At the r2SCAN meta-GGA level, Mg3 Nb1 O5 (space group C2/m, monoclinic) shows a formation energy per atom of -2.89 eV atom⁻¹.
At the r2SCAN+rVV10 level, Hg1 O3 Zn2 (space group Pc, monoclinic) shows a formation energy per atom of -1.24 eV atom⁻¹.
At the r2SCAN+rVV10 level, Pt2SnVSe6 (space group P1) shows a formation energy per atom of -0.57 eV atom⁻¹.
According to r2SCAN+rVV10, ZnGaSnSb3 (space group I4mm) has a formation energy per atom of 0.10 eV atom⁻¹.